According to HSE06, a slab cut parallel to the (10-10) plane of InPdTi (roughly 8 angstroms thick) (remark: doubtful: the average over energy may be far from the value at the Fermi level itself, and can even change the other way) has a near-Fermi-level density of states (DOS, window half-width ≈ 0.2 eV) of 0.783 states/eV per atom.